transition-state theory on rev-vdW-DF2//r2SCAN+rVV10 run on amorphous TiO2 surface bearing 4.1 OH groups per nm², reaction O-H* + MoCl5 → O-MoCl4* + HCl at a full inhibitor layer of ethanol (bound by EtOH + OH* → C2H5O* + H2O; 4.1 per nm²), less one molecule per cell,, A = 1.46 nm², P = 10 Pa (remark: not checked against measurements; from a constrained structure, not a true saddle; one patch of a glass that a learned potential made; other bonds change too; the products lie above the transition state; with estimated vibrations) finished: log10 of the net rate per site in s⁻¹, ignoring competing reactions (250 °C) = 0.0, log10 of the net rate per site in s⁻¹, ignoring competing reactions (400 °C) = -0.4, log10 of the net rate per site in s⁻¹, ignoring competing reactions (550 °C) = -0.5
DFT (r2SCAN) run on amorphous In-Ga-Zn oxide (In:Ga:Zn = 1:1:2), Zn atom (bonded to 4 O at 1.92 to 2.02 Å), defect-free, quenched sample 4 (remark: such values missed their lab check; a learned potential made the glass) finished: quadrupole coupling C_Q of ⁶⁷Zn = 22.5 MHz, field-gradient asymmetry η = 0.33